crystal; symmetry; theory; result
CrVSe4; P-6m2; r2SCAN+rVV10; "mean Bader charge (Cr) 1.14 e; mean Bader charge (V) 1.36 e; mean Bader charge (Se) -0.62 e"
AmBiSr2O6; P2_1/c; r2SCAN; "mean Bader charge (Sr) 1.62 e; mean Bader charge (Bi) 1.98 e; mean Bader charge (Am) 2.36 e; mean Bader charge (O) -1.27 e"
NbTa5Ti2; I4/mmm; r2SCAN; "mean Bader charge (Ti) 0.97 e; mean Bader charge (Ta) -0.38 e; mean Bader charge (Nb) -0.02 e"
Ir3Ga; I4/mmm; r2SCAN; "mean Bader charge (Ir) -0.30 e; mean Bader charge (Ga) 0.90 e"